A Si atom (in Cl2HOSi; bonded to O and 2 Cl, and to O of the surface) of the adsorbed product of the step O-SiCl3* + H2O → O-SiCl2(OH)* + HCl (earlier: SiCl4 binds at O-H and loses Cl as HCl) on a-InGaZnO4 with OH coverage of 6.9 nm⁻² (θ = 0.86 nm⁻²) was studied in r2SCAN ΔSCF on r2SCAN+rVV10 geometries (remark: not checked against measurements; one small patch, and a learned potential made the glass; the surface is metastable, as it has a lower form; the product may have lower forms), where its core-level Si 2p3/2 binding-energy shift (relative to Si bonded to 4 Cl in gaseous SiCl4) equals -2.62 eV, its initial-state part of the Si 2p3/2 shift (relative to Si bonded to 4 Cl in gaseous SiCl4) equals -1.93 eV and its final-state (screening) part of the Si 2p3/2 shift (relative to Si bonded to 4 Cl in gaseous SiCl4) equals -0.69 eV.
Within ωB97M-V/SMD//B3LYP-D4, the aqueous cleavage of the Zn-O bond of Zn(OH)(H2O)2-OZn(OH)(H2O)2 (a cluster model of an oxide of In, Ga, Zn or Sn, such as IGZO or ITO) by acid hydrolysis with H3O⁺ (3 additional explicit water molecules, 1 M etchant, hydrolysis) (remark: this method missed its lab check; the change with temperature is unreliable; the metal has fewer neighbors than in many solids, so may react far more easily than its film; the metal may hold too few waters; ωB97M-V's barriers on metals are below measured ones; forms with a further bridge, which can be much lower, were left out) is found to have a Gibbs energy barrier at 80 °C (largest rise from the reactants or any minimum reached first) of 35.9 kJ/mol, a log10 of the Eyring rate per bond in s⁻¹ (80 °C, 1 mol/L of etchant) of 7.6, a Gibbs energy barrier at 160 °C (largest rise from the reactants or any minimum reached first) of 36.6 kJ/mol and a log10 of the Eyring rate per bond in s⁻¹ (160 °C, 1 mol/L of etchant) of 8.5.
The (S_C + N_C) complex in C (carbon) (space group #227) (minimum-energy configuration at every charge state) was studied in HSE06, where its transition level above the valence band top at a hydrostatic volume change of -1.5% (+2/+1) equals 0.616 eV, its transition level above the valence band top at a hydrostatic volume change of +1.5% (+2/+1) equals 0.571 eV, its transition level above the valence band top at -2% biaxial strain in the (001) plane in the most favourable orientation (+2/+1) equals 0.489 eV, its transition level above the valence band top at +2% biaxial strain in the (001) plane in the most favourable orientation (+2/+1) equals 0.272 eV, its transition level above the valence band top at -1% strain under uniaxial stress along [110] in the most favourable orientation (+2/+1) equals 0.507 eV and its transition level above the valence band top at +1% strain under uniaxial stress along [110] in the most favourable orientation (+2/+1) equals 0.465 eV.
the elementary step CH3Br* + * → CH3* + Br* on Mo5Si3(110) with Si termination was studied in harmonic transition-state theory on rev-vdW-DF2 (remark: this method missed its lab check on barriers), where its log10 of the forward rate constant in s⁻¹ (200 °C) equals 10.5, its log10 of the forward rate constant in s⁻¹ (300 °C) equals 11.1, its log10 of the forward rate constant in s⁻¹ (400 °C) equals 11.6, its log10 of the backward rate constant in s⁻¹ (300 °C, per site at unit coverages) equals -4.3 and its log10 of the reaction probability per collision from the gas (300 °C) equals -0.1.
Zn_i in rock salt magnesia (neutral defects at 1e20 cm⁻³) was studied in r2SCAN + T-matrix and Boltzmann transport (remark: this method missed its lab check), where its mean phonon-defect scattering rate (2 THz) equals 8.9 ns⁻¹, its mean phonon-defect scattering rate (3 THz) equals 440 ns⁻¹, its mean phonon-defect scattering rate (4 THz) equals 160 ns⁻¹, its mean phonon-defect scattering rate (6 THz) equals 280 ns⁻¹, its mean phonon-defect scattering rate (8 THz) equals 300 ns⁻¹ and its mean phonon-defect scattering rate (12 THz) equals 310 ns⁻¹.
The (Ta_Hf + Sr_Hf) complex in HfZrO4 (HZO) (space group #7) (alloy with ordered site occupancies, energetically preferred defect structure taken separately for each charge) was studied in HSE06 (remark: the spin is unsure; the pair may not be bound; not checked against measurements), where its relaxation volume (charge -3, Fermi level at the valence band top) equals 15.7 Å³, its relaxation volume (charge -3, Fermi level at the conduction band bottom) equals 10.5 Å³, its slope of the formation energy with tensile biaxial strain in the (001) plane (charge -3, Fermi level at the valence band top) equals -194 meV/% and its slope of the formation energy with tensile strain under uniaxial stress along [100] (charge -3, Fermi level at the valence band top) equals -14 meV/%.
Within DD-PBE0 on HSE06 geometries, Sc on Si's site in 3C-SiC (space group F-43m) (3C polytype, charge 0, spin 1/2, about C3v symmetry, nucleus: C with 4 Si at 1.88 to 1.89 Å, 2.82 Å from the atom with the most spin, mean of 3 alike) is found to have an isotropic ¹³C hyperfine coupling a of 10.1 MHz, an axial ¹³C hyperfine coupling b (A∥ = a + 2b) of 6.78 MHz and a net spin on the atom (in its Voronoi cell) of 0.060 electrons.
Within r²SCAN, Cd on Ga's site at the Sb core of the 30° Shockley partial in GaSb (gallium antimonide) (space group #216) (Burgers vector 1/6⟨112⟩, line along ⟨110⟩, glide plane (111), core structure: glide set, with its core atoms paired along the line, one defect per 17.3 Å of line) (remark: this method missed its lab check in Si; includes the potential of a charged line, which depends on the cell) is found to have a binding energy to the dislocation (positive if they attract, Fermi level 0.09 eV above the valence band) of 0.42 eV and a binding energy to the dislocation (positive if they attract, Fermi level 0.36 eV above the valence band) of 0.42 eV.
An O atom (bonded to 3 In; 2.69 Å from the defect) at an O vacancy (charge +2; the missing O was bonded to 2 In and 2 Zn; nearest metals Zn at 2.1 Å, In at 2.4 Å, Zn at 2.5 Å, In at 2.7 Å and In at 3.2 Å) in a-InZnO (In:Zn = 2:1) was studied in r²SCAN (remark: such values missed their lab check; a learned potential made the glass), where its quadrupole coupling C_Q of ¹⁷O equals 5.17 MHz and its field-gradient asymmetry η equals 0.40.
The reaction Si-Si + NH3 → Si-NH2 + H-Si of one molecule with one Si-Si bond in silicon-rich hydrogenated amorphous silicon nitride (SiN:H) with 13% H (modelled as Si52N56H16) (at one 2.37 Å bond picked for a low product, with the attacked Si bonded to 3 N and 1 Si, and the leaving Si to 3 N and 1 Si at angles of 98°, 98° and 117° to the bond) was studied in r2SCAN+rVV10 (remark: the glass is a bond-switching model), where its calculated gap of the cell at Γ (before the molecule comes) equals 2.51 eV, its calculated gap of the cell at Γ (with the molecule beside it, before it reacts) equals 2.40 eV, its calculated gap of the cell at Γ (at the transition state) equals 1.94 eV and its calculated gap of the cell at Γ (in the product) equals 2.50 eV.
the transition state in the aqueous oxidation of the Ge-H bond of Ge(GeH3)2(OH)-H (a cluster model of germanium) by HO2⁻ (3 further explicit waters, etchant at 1 mol/L, one-step oxidation; at this point: Ge-O forms, H-O forms, Ge-H breaks, O-O breaks and H transfer) was studied in B3LYP-D4/C-PCM, where its Ge-H distance (bond to the leaving group) equals 1.639 Å, its magnitude of the imaginary frequency equals 805 cm-1, its Ge-O distance (forming bond) equals 2.052 Å and its angle between the forming bond and the bond to the leaving group equals 50 degrees.
Al on Zn's site at the threading screw (c-type) dislocation in ZnO (space group P63mc) (Burgers vector [0001], line along [0001], lowest core structure found, one defect per 10.4 Å of line) was studied in r²SCAN, where its distance from Al to its nearest atom (at the core, charge +1) equals 1.75 Å, its Löwdin charge of Al (at the core, charge +1) equals 1.01 e, its distance of its best site from the core's centre (charge +1) equals 2.8 Å and its excess Voronoi volume of its best site in the clean core (charge +1) equals -9.1 %.